We ran WC on a (010) slab of LaBO$_{3}$ (about 8 Å thick, with S for the outermost O) and found that its EA is 3.03 eV. Experimentally, InAs (F-43m) has an electron affinity of 4.9 eV (300 K). We ran PBEsol+D3 on the wurtzite InAs(10$\bar{1}$0) surface (P6$_{3}$mc) (11.2 Å film) and found that its EA is 4.13 eV. Experiment gives MgO (Fm-3m) an electron affinity of 1 eV. When the B4 MgO(10$\bar{1}$0) surface (11.4 Å film) is calculated with r²SCAN, the EA is 2.18 eV. We ran LDA on the ordered ZnSe$_{0.5}$Te$_{0.5}$(11$\bar{2}$0) surface (R3m) (4.2 Å film) and found that its EA is 3.09 eV. When the Ga$_{2}$AlSb$_{3}$(100) surface (Imm2) (6.6 Å film) is calculated with PBE, the EA is 4.57 eV. Measurements on In2O3 (Ia-3) find an electron affinity of 4.5 eV. When the corundum-type In$_{2}$O$_{3}$(0001) surface (R$\bar{3}$c) (9.7 Å film) is calculated with PBEsol, the EA is 5.17 eV. When a freestanding sheet of SiS$_{2}$ is calculated with PBE, the EA is 3.17 eV. When the InTiF$_{4}$(110) surface (P$\bar{4}$3m) (7.2 Å film) is calculated with r²SCAN, the EA is 2.92 eV. When a freestanding sheet of Ge$_{4}$H is calculated with r²SCAN, the EA is 4.20 eV. In the lab, BN (cubic, F-43m) shows an electron affinity of -0.3 eV. We ran r²SCAN on a freestanding sheet of BN (P$\bar{6}$m2) (1 layer) and found that its EA is 0.80 eV. We ran HSE06 on the TiSiN$_{2}$O(010) surface (Cc) (5.8 Å film) and found that its EA is 2.83 eV. Experimentally, MoO3 (Pnma) has an electron affinity of 6.4 eV. We ran rev-vdW-DF2 on a freestanding sheet of ε-MoO$_{3}$ (3 layers) and found that its EA is 6.98 eV.